Computed values

Within r2SCAN+rVV10, the reaction O-H* + O-Ti(NMe2)3* → (O)2Ti(NMe2)2* + HNMe2 (later ligand exchange; following O-H* + Ti(NMe2)4 → O-Ti(NMe2)3* + HNMe2; the grafted Ti is bonded to one O of the surface) on hydroxylated anatase TiO2(001), with 4.7 terminal OH per nm² (1.28 nm² cell) is found to have a zero-point correction to the activation barrier (from an intermediate) of -0.01 eV.
Within r2SCAN+rVV10, the reaction SiH3Cl(g) → SiH2Cl* + H* (dissociative adsorption) at the two atoms of one dimer (bare Si and bare Si) on (001)-oriented Si with an otherwise Cl-saturated 2×1 surface reconstruction (in-plane supercell area of 2.36 nm²) is found to have a change in zero-point energy from the adsorbed initial state to the transition state of -0.03 eV, a ZPE contribution to the barrier height measured from the separated reactants of 0.00 eV, a ΔZPE of adsorption prior to reaction of 0.03 eV and a zero-point correction to the reaction energy (from the separated reactants to the product) of 0.05 eV.
The reaction Sn (second layer) + Si (top layer) → Sn (top layer) + Si (second layer) (direct exchange between the top two layers; the two bonded atoms swap places directly, with no adatom or vacancy to help) on hydrogen-covered silicon (001)-2×1 surface with its in-plane lattice parameter changed by +1.5% (A = 2.44 nm² per surface cell) was studied in r2SCAN+rVV10, where its zero-point correction to the activation barrier equals -0.09 eV and its ZPE correction to the reaction energy equals -0.03 eV.
The etch step (*N)SiF3 + COF2(g) → *N(COF) + SiF4(g) (COF2 breaking the last Si-N back bond; once the site has reacted with 2 HF) on Si3N4 (amorphous, surface F: 4.3 nm⁻², surface NH: 4.3 nm⁻²) (initial coordination shell of the reacting Si: 3 F at 1.57, 1.58 and 1.58 Å plus 1 N at 1.67 Å, scissile bond 1.67 Å, supercell area 1.16 nm²) was studied in r2SCAN+rVV10 (remark: one patch of a glass that a learned potential made; one site of one small amorphous model; the surface is metastable, as it has a lower form), where its ΔE_ZPE, adsorbed reactant to TS equals -0.02 eV, its zero-point vibrational energy (ZPVE) contribution to the transition state energy relative to isolated reactants equals -0.01 eV and its zero-point vibrational energy (ZPVE) correction to the pre-reaction adsorption energy equals 0.02 eV.
The reaction SiHCl3(g) → SiHCl2* + Cl* (dissociative adsorption) at the two atoms of one dimer (bare Ge and bare Ge) on hydrogen-covered Ge0.875Sn0.125 (001) surface with 2×1 periodicity, apart from the reaction site, with in-plane lattice constrained to germanium (ε = −1.9%) (A = 2.56 nm² per surface cell) was studied in r2SCAN+rVV10 (remark: one random arrangement of the alloy), where its change in activation energy on including ZPE, with the adsorbed state as the initial state equals -0.01 eV, its zero-point vibrational energy (ZPVE) correction to the TS energy, relative to the separated reactants equals -0.01 eV, its zero-point vibrational energy (ZPVE) correction to the adsorption energy of the reactant before it reacts equals 0.01 eV and its ΔE_ZPE of the product state, referenced to the separated reactants equals 0.01 eV.
Within r2SCAN+rVV10, the etch step *ReF4 + *F → ReF5(g) (the Re is an adatom, and takes F from the terrace) on Re(0001) with its terrace covered by 1.0 F per nm² (surface area of 1.05 nm² per cell) is found to have a zero-point correction to the activation barrier of -0.01 eV.
The etch step (*O)2Si(OH)2 + HBr(g) → (*O)2SiBr(OH) + H2O(g) (HBr replacing OH) on OH-covered SiO2 (0001) surface (α-quartz model) with 9.7 silanediol-type hydroxyls per nm², counted as OH (surface area of 1.44 nm² per cell) was studied in r2SCAN+rVV10, where its ZPE(TS) − ZPE(adsorbed state) equals 0.12 eV, its ZPE correction to ETS (referenced to separated reactants) equals 0.16 eV, its ΔZPE_ads (before reaction) equals 0.04 eV and its ZPE correction to the reaction energy (separated reactants → separated products) equals 0.04 eV.
The reaction Ga(C2H5)3(g) → Ga(C2H5)2* + C2H5* (dissociative adsorption; Ga(C2H5)2 goes to the P atom and C2H5 to the In atom) at two top atoms that surface each other across a trough (bare In and bare P) on clean (110) surface of InP (A = 1.47 nm² per surface cell) was studied in r2SCAN+rVV10, where its change in activation energy on including ZPE, with the adsorbed state as the initial state equals -0.02 eV, its zero-point vibrational energy (ZPVE) correction to the TS energy, relative to the separated reactants equals -0.03 eV, its zero-point vibrational energy (ZPVE) correction to the adsorption energy of the reactant before it reacts equals -0.01 eV and its ΔE_ZPE of the product state, referenced to the separated reactants equals 0.00 eV.
Within r2SCAN+rVV10, the reaction SiH3Cl(g) → SiH2Cl* + H* (dissociative adsorption; SiH2Cl goes to the Ge atom and H to the Si atom) at the two atoms of one dimer (bare Si and bare Ge) on clean Si(001)-(2×1) (A = 2.36 nm² per surface cell) is found to have a change in activation energy on including ZPE, with the adsorbed state as the initial state of -0.03 eV, a zero-point vibrational energy (ZPVE) correction to the TS energy, relative to the separated reactants of 0.00 eV, a zero-point vibrational energy (ZPVE) correction to the adsorption energy of the reactant before it reacts of 0.02 eV and a ΔE_ZPE of the product state, referenced to the separated reactants of 0.04 eV.
Within r2SCAN+rVV10, the reaction O-H* + SnBr4 → O-SnBr3* + HBr (first ligand exchange) on (010)-oriented β-Ga2O3 with a hydroxylated surface, 5.8 terminal and 5.8 bridge-bonded OH per nm² (A = 1.37 nm² per surface cell) is found to have a change in activation energy on including ZPE, with the adsorbed state as the initial state of -0.12 eV, a zero-point vibrational energy (ZPVE) correction to the TS energy, relative to the separated reactants of -0.09 eV, a zero-point vibrational energy (ZPVE) correction to the adsorption energy of the reactant before it reacts of 0.03 eV and a ZPE correction to the reaction energy, separated reactants → separated products of -0.13 eV.
Within r2SCAN+rVV10, the etch step Cl2(g) → Cl (held as an anion, near the surface but with no covalent bond to it) + Cl (on 1 S) (Cl2 breaking its Cl-Cl bond) on monolayer WS2 (surface area of 1.39 nm² per cell) is found to have a ZPE(TS) − ZPE(adsorbed state) of -0.01 eV, a ZPE correction to ETS (referenced to separated reactants) of 0.01 eV, a ΔZPE_ads (before reaction) of 0.01 eV and a zero-point contribution to the reaction energy, referenced to the separated reactants and taken to the product of 0.02 eV.
The reaction O-HfCl3* + H2O → O-HfCl2(OH)* + HCl (co-reactant's ligand exchange; following O-H* + HfCl4 → O-HfCl3* + HCl; the grafted Hf is bonded to two O and one OH of the surface) on amorphous Ta2O5 with a surface OH concentration of 4.7 per nm² (A = 1.27 nm² per surface cell) was studied in r2SCAN+rVV10 (remark: one patch of a glass that a learned potential made; other bonds change too), where its change in activation energy on including ZPE, with the adsorbed state as the initial state equals -0.03 eV, its zero-point vibrational energy (ZPVE) correction to the TS energy, relative to the separated reactants equals 0.08 eV and its ZPE correction to the reaction energy, separated reactants → separated products equals -0.07 eV.